First-principles data

Task: estimate the LDA result for WTiO₄ (space group Pmn2₁) (P = 8 GPa).
Answer: theoretical E_gap 0.0 eV

Task: estimate the LDA result for Mn₃Co₃Pt₂ (space group P4mm) (under biaxial strain of +2% in the (001) plane) (remark: not the ground state).
Answer: theoretical E_gap 0.0 eV

Q: What does r2SCAN give for Cd2SSe (space group P-4m2) (+1.5% biaxial strain in the (001) plane)?
A: The theoretical E_gap is 1.2 eV.

Task: estimate the PBE+D3 result for AgO4I (space group I-42m).
Answer: theoretical E_gap 0.0 eV
In experiments on AgO4I (I41/a), the optical gap is 1.69 eV (powder, direct, UV-vis diffuse reflectance).